Simulation summary

formula  space group  method  remark  enthalpy of formation [eV per atom]  experiment
ScGaN2  P4/mmm  PBE  -  -0.9  -
Hf3As4  I-43d  MS2  doubtful: it includes the strain energy of another functional's geometry  -0.9  -
ordered InSe0.5S0.5  P63mc  PET-OMat-S+D3(BJ) (machine-learned potential)  -  -0.5  -
ReMoO6  Pmm2  PBEsol  -  -1.8  -
KNaNiF4  Fmm2  PBE  -  -2.3  -
In2AsAlN4  I-4  MACE-MPA-0 (machine-learned potential)  -  -0.1  -
BaZrTe3  P63/mmc  PBEsol  doubtful: it includes the strain energy of another functional's geometry  -1.2  -
PdSi  P213  PET-OMat-S (machine-learned potential)  -  -0.4  PdSi (Pnma): formation enthalpy -57.8 kJ/mol
ordered Hg0.5Zn0.5Se  P3m1  r2SCAN+D3(BJ)  doubtful: it includes the strain energy of another functional's geometry  -0.5  -
HfSi5Ge6  P3m1  PBEsol  -  0.1  -
Ti2AgIn  P4mm  PBEsol  -  -0.1  -
W2MoSi6  I4/mmm  PBEsol  -  -0.5  -